Relaxed structures from a DFT study of the aqueous cleavage of the Si-O bond of Si(CH2CH2CF3)(OH)2-OSiH3 (a cluster model of a low-k film or a silane's monolayer) by HF; 3 further explicit waters

They can include metastable forms and fragments. Learned potentials proposed many of the starting structures.

The reactants' complex (3 C, 4 F, 16 H, 6 O and 2 Si atoms, singlet), relaxed in B3LYP-D4 in a continuum of water:
31
pbc="F F F"
O 1.324 -0.529 0.72
Si -0.287 -0.381 0.453
O -0.567 0.778 -0.687
C -1.12 0.008 2.062
C -0.646 1.328 2.682
C -1.354 1.679 3.966
F -2.692 1.835 3.807
F -0.897 2.843 4.49
F -1.197 0.74 4.931
O -0.93 -1.761 -0.136
Si -0.779 -3.126 -1.041
F 2.908 0.207 -1.349
O 1.45 2.517 -0.988
O 1.949 -0.944 -3.167
O -0.5 -0.035 -3.299
H 1.954 -0.313 -0.003
H 0.106 1.508 -0.782
H -0.94 -0.83 2.756
H -2.206 0.037 1.875
H 0.428 1.298 2.919
H -0.809 2.177 2
H 0.621 -3.283 -1.507
H -1.162 -4.293 -0.211
H -1.681 -3.034 -2.213
H 1.391 3.076 -1.779
H -1.194 -0.682 -3.498
H 2.107 1.824 -1.211
H 1.932 -1.896 -2.969
H 2.466 -0.343 -2.206
H 0.983 -0.652 -3.249
H -0.658 0.25 -2.366

The products' complex (3 C, 4 F, 16 H, 6 O and 2 Si atoms, singlet), relaxed in B3LYP-D4 in a continuum of water:
31
pbc="F F F"
O -1.198 1.2 1.621
Si -0.572 -0.305 1.704
O -1.387 -1.377 0.791
C 1.243 -0.212 1.36
C 1.929 -1.574 1.215
C 3.41 -1.465 0.948
F 3.987 -2.682 0.804
F 3.693 -0.774 -0.183
F 4.08 -0.841 1.948
O -0.604 0.825 -2.331
Si 0.637 -0.156 -2.829
F -0.741 -0.86 3.221
O -3.693 1.384 0.768
O -0.212 2.706 -0.5
O -2.813 -0.299 -1.219
H -2.166 1.319 1.38
H -1.936 -1.06 0.025
H 1.705 0.372 2.174
H 1.372 0.38 0.44
H 1.823 -2.185 2.125
H 1.504 -2.149 0.379
H 0.229 -0.735 -4.13
H 0.873 -1.253 -1.859
H 1.888 0.628 -2.984
H -3.323 -0.839 -1.842
H -3.926 2.27 0.452
H -0.415 1.54 -1.653
H -0.49 2.255 0.329
H 0.724 2.924 -0.369
H -3.541 0.846 -0.045
H -2.079 0.114 -1.739

An intermediate (3 C, 4 F, 16 H, 6 O and 2 Si atoms, singlet), relaxed in B3LYP-D4 in a continuum of water:
31
pbc="F F F"
O 2.947 0.296 0.638
Si 1.682 -0.673 0.094
O 1.742 -1.425 -1.432
C 0.158 -0.938 1.178
C -0.367 0.322 1.873
C -1.457 0.051 2.875
F -2.527 -0.603 2.333
F -1.053 -0.714 3.916
F -1.955 1.191 3.412
O 0.983 0.789 -0.708
Si 1.575 2.325 -0.779
F 2.491 -2.091 0.761
O -3.266 -0.018 -0.505
O -1.18 0.457 -1.963
O -0.349 -1.662 -3.109
H 3.625 -0.189 1.129
H 2.156 -2.299 -1.377
H -0.635 -1.358 0.534
H 0.392 -1.707 1.928
H -0.782 1.039 1.151
H 0.427 0.844 2.43
H 1.686 2.956 0.559
H 2.889 2.402 -1.465
H 0.594 3.11 -1.574
H -1.976 0.275 -1.356
H -3.869 0.743 -0.495
H -3.055 -0.184 0.429
H -0.321 0.612 -1.392
H -0.972 -0.393 -2.502
H 0.479 -1.63 -2.559
H -0.062 -1.528 -4.026

An intermediate (3 C, 4 F, 16 H, 6 O and 2 Si atoms, singlet), relaxed in B3LYP-D4 in a continuum of water:
31
pbc="F F F"
O 0.755 -1.146 2.199
Si 0.979 -1.219 0.549
O 2.192 -0.316 -0.172
C -0.374 -1.881 -0.565
C -1.724 -2.054 0.139
C -2.837 -2.448 -0.798
F -4.018 -2.604 -0.148
F -3.058 -1.523 -1.766
F -2.602 -3.618 -1.441
O -0.006 0.506 0.627
Si -0.313 1.432 1.999
F 1.919 -2.635 0.615
O 0.936 3.654 -1.503
O -0.756 1.574 -1.561
O 2.814 2.346 -0.035
H 1.194 -1.843 2.708
H 2.992 -0.823 -0.375
H -0.483 -1.181 -1.409
H -0.046 -2.842 -0.987
H -2.051 -1.123 0.625
H -1.679 -2.832 0.916
H 0.941 1.707 2.729
H -0.877 2.7 1.479
H -1.307 0.768 2.867
H 2.568 1.389 -0.036
H 1.354 3.918 -2.336
H -0.3 0.906 -0.276
H -0.151 2.36 -1.656
H -0.565 0.999 -2.318
H 2.846 2.602 0.899
H 1.657 3.228 -0.97

An intermediate (3 C, 4 F, 16 H, 6 O and 2 Si atoms, singlet), relaxed in B3LYP-D4 in a continuum of water:
31
pbc="F F F"
O 0.583 -1.246 1.482
Si -0.132 -0.882 0.009
O 0.692 0.878 0.175
C -1.8 -0.025 -0.043
C -2.109 0.523 -1.442
C -3.404 1.292 -1.516
F -4.483 0.551 -1.162
F -3.415 2.383 -0.71
F -3.652 1.747 -2.77
O 0.778 -1.004 -1.374
Si 0.979 -2.143 -2.545
F -0.761 -2.471 -0.157
O 0.484 2.131 2.53
O 2.44 0.195 2.857
O 3.356 0.885 0.347
H 0.42 -2.153 1.781
H 0.494 1.373 1.02
H -2.58 -0.739 0.26
H -1.806 0.798 0.689
H -2.187 -0.286 -2.184
H -1.325 1.212 -1.79
H 1.579 -3.383 -1.994
H 1.899 -1.57 -3.555
H -0.311 -2.473 -3.2
H -0.315 1.937 3.043
H 3.284 0.605 1.289
H 1.179 1.542 2.903
H 1.798 -0.433 2.441
H 1.691 0.874 0.106
H 2.824 -0.269 3.616
H 3.8 0.151 -0.104
